With DFT-HSE06, we obtain for ZrVW2 in P4/mmm (on the lattice of NbVW2) a theoretical Eg of 0.00 eV.

With DFT (LDA), we obtain for AlRbPH in P6₃mc, #186 (+3% biaxial strain in the (0001) plane) a theoretical Eg of 1.83 eV.